First-principles data

[DFT-HSE06] h-BN [P63/mmc, hexagonal], point defect Al_{B}, at the measured lattice, charge -1, spin 1/2, about Cs symmetry, nucleus: N with 2 B at 1.41 Å and 1 Al at 1.79 Å, 3.34 Å from the atom with the most spin (remark: this charge is never the stable one): isotropic ¹⁴N hfcc = 12.0 MHz, nitrogen-14 anisotropic hyperfine parameter (A∥ − a)/2 = 2.60 MHz, e²Qq/h (¹⁴N) = -2.46 MHz, quadrupole asymmetry parameter = 0.19, ∫(ρ↑ − ρ↓) dV over the atom's Voronoi cell = 0.050 electrons, s-projected spin magnetization within the atom's PAW sphere = 0.004 electrons
[PBEsol on HSE06 geometries] wurtzite AlN [P63mc, hexagonal], nearest-neighbor Ca_{Al}–C_{N} pair, charge +1, spin 1/2, about Cs symmetry, nucleus: N with 4 Al at 1.87 to 1.90 Å, 5.18 Å from the atom with the most spin (remark: this charge is never the stable one): isotropic ¹⁴N hfcc = -0.67 MHz, nitrogen-14 anisotropic hyperfine parameter (A∥ − a)/2 = -0.49 MHz, e²Qq/h (¹⁴N) = 0.62 MHz, ∫(ρ↑ − ρ↓) dV over the atom's Voronoi cell = -0.010 electrons